compound	system	functional	remark	result
amorphous InGaZnO₄	Ga atom (bonded to 4 O; 2.69 Å from the defect) at interstitial H (charge +1; as a hydroxyl; nearest metals Zn at 2.3 Å, Zn at 2.4 Å, Zn at 2.5 Å, In at 2.5 Å and In at 2.7 Å)	r²SCAN	not checked against measurements; a learned potential made the glass; without the cell's charged background, about 0.2 eV higher per unit of positive charge; with the core hole its sign may differ	initial-state Ga 1s binding-energy shift (relative to its element's mean in the defect-free film) 0.05 eV; initial-state Ga 1s binding-energy shift (relative to the same atom without the defect) 0.06 eV
amorphous indium gallium zinc oxide with an atomic ratio of In:Ga:Zn = 1:1:2	Ga atom (neighbours O at 1.87, 1.88, 1.89, 1.93 and 2.15 Å; nearest metal Ga at 3.10 Å), defect-free, quenched sample 4	r²SCAN	not checked against measurements; a learned potential made the glass	initial-state Ga 1s binding-energy shift (relative to its element's mean in the defect-free film) -0.08 eV